Simulation summary

Crystal & Space group & Functional & Remark & Bulk/shear modulus ratio & Speed of sound (longitudinal) [km s⁻¹] & Transverse speed of sound [km s⁻¹] & Average acoustic velocity [km s⁻¹] & θ$_D$ [K] & Amorphous limit of the lattice thermal conductivity [W/m-K] \\
\hline
MgIn$_2$TiO$_6$ & R3 & r2SCAN meta-GGA & - & 2.14 & 6.77 & 3.63 & 4.05 & 536 & 1.5 \\
RbTaSBr4 & C2 & r²SCAN+rVV10 & - & 1.77 & 2.34 & 1.33 & 1.48 & 141 & 0.29 \\
WCo$_2$Ni & I4/mmm & r2SCAN meta-GGA & metallic, and in good metals electrons carry most of the heat & 1.77 & 5.44 & 3.09 & 3.43 & 450 & 1.3 \\
BaSm$_2$ZnO$_5$ & Pnma & r2SCAN meta-GGA & - & 2.23 & 5.35 & 2.84 & 3.17 & 386 & 1.0 \\
Pa$_2$C$_2$S & C2/c & r2SCAN meta-GGA & metallic, and in good metals electrons carry most of the heat & 1.66 & 4.56 & 2.64 & 2.93 & 340 & 0.83 \\
Sc$_3$AlSi$_2$ & Immm & r2SCAN meta-GGA & metallic, and in good metals electrons carry most of the heat & 1.42 & 7.65 & 4.61 & 5.10 & 572 & 1.3 \\
Co$_{24}$Pt$_5$ & I$\bar{4}$3m & r2SCAN meta-GGA & metallic, and in good metals electrons carry most of the heat & 3.28 & 5.16 & 2.40 & 2.70 & 355 & 1.1 \\
Sc$_4$Ru$_3$Cu & P4/mmm & r2SCAN meta-GGA & metallic, and in good metals electrons carry most of the heat & 2.30 & 5.58 & 2.93 & 3.28 & 384 & 0.99 \\
Ti$_2$AuSn & P4/mmm & r2SCAN meta-GGA & metallic, and in good metals electrons carry most of the heat & 1.98 & 4.76 & 2.62 & 2.92 & 331 & 0.81 \\
Y$_3$InO & Ama2 & r²SCAN+rVV10 & metallic, and in good metals electrons carry most of the heat & 1.66 & 4.52 & 2.61 & 2.90 & 294 & 0.63 \\
CrNi6Pd & P4/mmm & r2SCAN meta-GGA & metallic, and in good metals electrons carry most of the heat & 2.01 & 5.77 & 3.16 & 3.52 & 466 & 1.3 \\
HfTiN & C2/m & r2SCAN meta-GGA & metallic, and in good metals electrons carry most of the heat & 2.00 & 5.64 & 3.09 & 3.45 & 426 & 1.1 \\